DFT results

| compound | case | method | remark | result |
|---|---|---|---|---|
| electron-impact fragmentation of AlHF gas into the cation AlH⁺ and the atomic anion F⁻ | - | ωB97M-V//ωB97X-D3(BJ) | not checked against measurements | thermochemical threshold energy at 0 K 9.98 eV |
| the gas-phase reaction AlMe3 + H2S → AlMe2(SH) + CH4 | - | transition-state theory on r2SCAN-D4//PBE0-D3(BJ) | not checked against measurements; the barrier from the reactants' complex may be much higher | log10 of the rate per molecule in s⁻¹ under 100 Pa of the co-reactant (200 °C) 2.9; log10 of the rate per molecule in s⁻¹ under 100 Pa of the co-reactant (300 °C) 2.9; log10 of the rate per molecule in s⁻¹ under 100 Pa of the co-reactant (400 °C) 2.9 |
| reaction Ru(cod)(CO)3* → Ru(CO)3* + cod* on Ru(0001) | cod: 1,5-cyclooctadiene | harmonic transition-state theory on RPBE//rev-vdW-DF2 | a ligand is bound by another atom than usual | log10 of the forward rate constant in s⁻¹ (200 °C) -8.0; log10 of the forward rate constant in s⁻¹ (300 °C) -4.0; log10 of the forward rate constant in s⁻¹ (400 °C) -1.2 |
| Ni adatom on free-standing single-layer 1H-MoS₂ under 2% biaxial tensile strain, with one S vacancy in the top face and one in the bottom face as close as possible | - | r2SCAN+rVV10 | not checked against measurements; the top is a crossing of two electronic states | barrier to pass through the sheet from where it lands 1.21 eV |